First-principles data

B3 CaO; PBEsol; calculated band gap 3.3 eV; vs experiment: CaO (rocksalt, Fm-3m): band gap = 6.9 eV
OsAs4 [C2221]; TASK; calculated band gap 0.8 eV
TeZn [P6422], uniaxially strained by -2.4% along [1-100], zero transverse strain; HSEsol; calculated band gap 1.4 eV; vs experiment: unstrained TeZn (F-43m): band gap = 2.26 eV (298 K)
SnGe3 [R-3m]; SOGGA; calculated band gap 0.0 eV
Ta2O5 [Pmmn], -1% biaxial strain in the (001) plane; HSE06; calculated band gap 4.0 eV; vs experiment: unstrained Ta2O5 (phase not stated): band gap = 3.85 eV (crystalline)
Pb4S3Se2Sr [Immm]; evGW0@PBEsol; calculated band gap 1.3 eV
MgZnSSe [R3m]; GLLB-SC; calculated band gap 3.4 eV
SnVAsO6 [P312]; SOGGA (remark: not the ground state); calculated band gap 0.0 eV
AlHNaSb [P63mc]; CAM-B3LYP; calculated band gap 4.8 eV
Ga2MgO6Ti [R3], fixed MgAl2TiO6 cell; HSE06; calculated band gap 5.4 eV
AgGa2KS4 [I-42m]; GW (G₀W₀@PBEsol); calculated band gap 2.2 eV
F5KRbSc [Pmmm]; TM; calculated band gap 6.4 eV
AgMgZn2 [I4/mmm]; HSE06; calculated band gap 0.0 eV
Ni2As [P4/nmm]; PBEsol; calculated band gap 0.0 eV
CV2 [P-3m1], -2.4% uniaxial strain along [11-20]; HSE06; calculated band gap 0.0 eV; vs experiment: unstrained VC0.5 (alloy, orthorhombic, Pbcn): band gap = 0 eV (a metal, no gap)
Al2Y [I4/mmm]; OFR2; calculated band gap 0.0 eV; vs experiment: Al2Y (Fd-3m): band gap = 0 eV (a metal, no gap)
F6GaRh [R-3], fixed InRhF6 cell; rev-vdW-DF2; calculated band gap 1.3 eV
Cr4N [Cmmm], at 7.5 GPa; WC; calculated band gap 0.0 eV
Ag4Br5Na [I4/mmm], (001)-plane biaxial strain: +1.6%; WC; calculated band gap 0.7 eV
AgLaOSe [P4/nmm], -2% [001] uniaxial strain; LDA; calculated band gap 1.1 eV
S4Te3Y4 [C2/m], under +2.4% shear between [100] and [010]; HSE06; calculated band gap 2.2 eV
S3SeSn2 [P-3m1]; DD-r²SCANH; calculated band gap 2.3 eV
zircon-type BiO4V; DD-PBE0; calculated band gap 3.8 eV
chalcopyrite MgN2Si, at 5 GPa; evGW0@PBEsol; calculated band gap 5.0 eV; vs experiment: MgN2Si (Pna21) at ambient pressure: band gap = 5.6 eV (X-ray emission and absorption)